ruthenium (P63/mmc, hexagonal), (0001) cleavage through a layer of substitutional V on Ru sites, vanadium sheet concentration 3.95/nm², equivalent to 1 in every 4 primitive planar cells, neutral supercell, split at an interlayer distance of 2.13 Å and then relaxed, V on the exposed face by r2SCAN meta-GGA (remark: r2SCAN probably overstates the clean faces' magnetism) -> workfunction (of the face with V) 4.85 eV
ligand redistribution WO(CH3)F3(g) + Al(CH3)3(g) → WO(CH3)2F2(g) + Al(CH3)2F(g) by PW6B95-D3(BJ)//ωB97X-D3(BJ) (ωB97X-V for some structures) (remark: not checked against measurements; the saddle lies below the separated products) -> ΔH‡(298 K) relative to separated reactants on the singlet surface -56.9 kJ mol⁻¹
diamond(111) that is otherwise H-covered, reaction CH3* + H* → CH4(g) (recombinative desorption) at two neighbouring top atoms (C-CH3 and C-H), 0.88 nm² supercell by HSE06-D3(BJ)//r2SCAN+rVV10 (remark: not checked against measurements) -> reaction energy to the separated products 3.37 eV
alpha-alumina, Pt diffusing interstitially, path: the lowest for long-range travel, charge 0 by HSE06 hybrid DFT (remark: depends on the cell's size; a rival form or path lies close; not checked against measurements) -> lowest principal component of the activation elastic dipole tensor, transition state minus the orientation average of the ground state (positive if the crystal expands) -4.9 eV, ΔP_2 (ΔP_1 ≤ ΔP_2 ≤ ΔP_3), principal values of the saddle-point elastic dipole minus the orientation-averaged ground-state dipole, positive = expansive -2.8 eV, largest principal value of the saddle-point elastic dipole tensor relative to the orientationally averaged ground-state dipole tensor (positive for lattice expansion) 5.4 eV
SiH3SiHSiH3 adsorbed on Si-terminated TaSi2(10-12) precovered with 3.9 N(CH3)2 per nm², 1.53 nm² cell by r2SCAN+rVV10//rev-vdW-DF2 (remark: the same calculation in rev-vdW-DF2 missed its lab check on clean surfaces; the layer rearranges into a higher form than its reference, and a lower one may exist; an adsorbed state may be short-lived; an adsorbate has partly split) -> ΔE_ads relative to the clean surface (positive = weaker adsorption) 0.78 eV
Sc-doped Pbcn HfO2 (6.25 cat.% Sc) with compensating O vacancies on 1.56% of O sites, lattice-matched to the polar phase's (001) plane under 0% biaxial strain, own minimum-energy orientation, cation disorder from a single Hf30Sc2O63 SQS by r2SCAN meta-GGA (remark: not checked against measurements) -> relative energy (polar Pca2_1 film = 0) 54.8 meV per formula unit
4H-silicon carbide, Ag substituting for Si, 4H polytype, charge 0, spin 3/2, on the hexagonal site of Si, about C3v symmetry, nucleus: Si with 4 C at 1.88 to 1.89 Å, 6.18 Å from the atom with the most spin, mean of 3 alike by PBEsol on HSE06 geometries (remark: the isotropic part lacks core polarization) -> Si-29 contact hyperfine constant -0.75 MHz, b(²⁹Si) (A∥ = a + 2b) -0.32 MHz
α-cristobalite SiO2(101) with 4.9 single silanols per nm², Si atom (in C3H9O5Si; bonded to 3 O, and to O of the surface) of the adsorbed product of the step O-SiMe(OMe)2* + O3 → O-Si(OMe)2(OOOMe)* (earlier: SiMe(OMe)3 binds at O-H and loses OMe as MeOH), coverage 0.61 per nm² by r2SCAN ΔSCF on r2SCAN+rVV10 geometries (remark: not checked against measurements; the product may have lower forms) -> core-level Si 2p3/2 binding-energy shift (relative to Si bonded to 3 O and C in gaseous SiMe(OMe)3) 1.27 eV, initial-state part of the Si 2p3/2 shift (relative to Si bonded to 3 O and C in gaseous SiMe(OMe)3) 1.90 eV, final-state (screening) part of the Si 2p3/2 shift (relative to Si bonded to 3 O and C in gaseous SiMe(OMe)3) -0.63 eV
vitreous GeS2, one NH3 molecule, bottleneck geometry for a single cell: centre to nearest atom of the empty glass 2.23 Å, shortest guest–glass separation N···Ge 2.23 Å by r2SCAN+rVV10 (remark: not checked against measurements; a learned potential made the glass; a lower path may be missing) -> energy barrier for permeation from the gas phase to the highest saddle point on the most favourable path through the glass -0.06 eV, activation energy for diffusion, from the most stable site to the top of the easiest path through the glass 1.04 eV, ΔE_ZPE for the barrier to permeation 0.09 eV
Cu (Fm-3m), Zr-Cl pair (Zr on Cu's site and Cl on Cu's site), 108-site supercell, 2.56 Å apart, on lattice sites 2.53 Å apart, sharing 2 host neighbours by r2SCAN meta-GGA (remark: this method missed its lab check on indium's pairs in Cu and Ag) -> binding energy of the complex (positive if association is favoured) 0.348 eV
hydroxylated monoclinic ZrO2(001), with 7.5 bridging OH per nm², after adsorbing 1.9 HF per nm², 1.07 nm² cell by r2SCAN+rVV10 -> mean net atomic charge (Bader) before modification, surface O that gains 1 added H neighbors -1.25 e, q_O from Bader analysis, averaged over surface O with 1 bonded added H, after modification -1.27 e, starting mean length of the surviving O–Zr back bonds at surface O to which 1 added H will be bonded 1.991 Å, post-modification average O–Zr back-bond distance (unbroken bonds) at surface O sites with 1 added H 2.171 Å
In-Ga-Zn oxide (amorphous, 1:1:4 metal atomic ratio), O atom (bonded to 2 Ga and 2 Zn; to 2 Ga and 1 Zn without the defect; 3.27 Å from the defect) at an O vacancy (charge 0; the missing O was bonded to 2 Ga and 2 Zn; nearest metals Ga at 1.5 Å, Ga at 1.6 Å, Zn at 2.5 Å, Zn at 2.8 Å and Zn at 3.3 Å) by r2SCAN meta-GGA (remark: such values missed their lab check; a learned potential made the glass; includes a lasting rearrangement of the glass) -> ¹⁷O C_Q 3.96 MHz, η_Q 0.66